ZrTiSi2 (Pmm2, #25), P = 9 GPa; DFT-r2SCAN; density of states within about 0.4 eV of the Fermi level 0.487 states/eV per atom
NbSnAs (P4/nmm, #129); DFT-r2SCAN; calculated band gap 0.00 eV